DFT results

According to PBEsol, a nanosheet of ordered MoSe0.5Te1.5 (in-plane uniaxial ε = +1%, ⊥ shortest lattice translation) (remark: doubtful) has an electron affinity of 3.7 eV.

At the PBEsol level, a sheet of SnSSe shows an electron affinity of 5.2 eV.

According to HSE06, a nanosheet of CdCl2 has an electron affinity of 3.4 eV.

At the PBEsol+D3(BJ) level, a nanosheet of ordered In0.5Ga0.5S0.5Se0.5 (remark: doubtful) shows an electron affinity of 4.3 eV.

According to PBEsol, a sheet of In8Te2Se5S (-3% uniaxial strain in its plane, at right angles to a shortest lattice vector) has an electron affinity of 4.2 eV.

At the PBEsol level, a nanosheet of GeTe (biaxial strain ε_∥ = -3%) shows an electron affinity of 3.5 eV.

According to r²SCAN+D3(BJ), a nanosheet of InS (uniaxial strain of +4.5% parallel to the shortest primitive vector) has an electron affinity of 4.5 eV.

At the PBEsol+D3 level, a sheet of GaS shows an electron affinity of 3.6 eV.

At the HSE06 level, a sheet of GeBi2STe3 (+1.5% uniaxial strain in its plane, at right angles to a shortest lattice vector) (remark: doubtful) shows an electron affinity of 5.1 eV.

At the HSE06 level, a nanosheet of Sb2S3 (biaxial strain ε_∥ = +1%) shows an electron affinity of 5.1 eV.

At the PBEsol level, a nanosheet of ScGeSbTe4 (remark: doubtful) shows an electron affinity of 4.4 eV.

According to PBE+D3(BJ), a sheet of As2Te3 (+2.4% biaxial strain in its plane) has an electron affinity of 4.5 eV.

According to PBE, a nanosheet of BaGeO2 (fixed PbGeO2 cell) has an electron affinity of 0.9 eV.

At the PBE level, a sheet of HfPtSSe3 (+3% biaxial strain in its plane) (remark: doubtful) shows an electron affinity of 4.8 eV.

According to r2SCAN, a nanosheet of MoSSe (biaxial strain ε_∥ = -2%) has an electron affinity of 4.0 eV.

At the optB88-vdW level, a sheet of CuAlTe2 shows an electron affinity of 3.6 eV.